Calculated properties

r²SCAN+SOC run on tetragonal Ca6As3O2 (I4/mmm, No. 139) finished: density of states within about 0.4 eV of the Fermi level = 0.506 states/eV per atom
optPBE-vdW run on tetragonal Ag12Zn3Ga (P4/mmm, No. 123), neutral vacant silver site (site 4 of 5), supercell size: 32 atoms finished: density of states within about 0.4 eV of the Fermi level = 0.283 states/eV per atom
DFT-r2SCAN run on Ti5Al2C3 MAX phase finished: density of states within about 0.4 eV of the Fermi level = 0.327 states/eV per atom
DFT (LDA) run on Fe2Al3Si (Fd-3m), Cu substituting for Al, 1 in 12 finished: density of states within about 0.4 eV of the Fermi level = 0.584 states/eV per atom
DFT-HSE06 run on D022 NbAl3 (I4/mmm, No. 139), zirconium on the aluminum site (site 1 of 2), site fraction 1/27 finished: density of states within about 0.4 eV of the Fermi level = 0.135 states/eV per atom
DFT-HSE06 run on trigonal TiTa3Nb2C3 (P3m1, No. 156), neutral vacant carbon site (site 1 of 3), supercell size: 36 atoms finished: density of states within about 0.4 eV of the Fermi level = 0.435 states/eV per atom
DFT-PBEsol run on rhombohedral Ti2InS (R-3m, No. 166), bromine on the sulfur site, with 14.3% bromine finished: density of states within about 0.4 eV of the Fermi level = 0.827 states/eV per atom
DFT (LDA) run on rhombohedral Sc3Fe8Ga (R3m, No. 160) finished: density of states within about 0.4 eV of the Fermi level = 0.977 states/eV per atom, spin polarisation near the Fermi level = -1.41 %, largest spin moment on one atom = 1.566 μB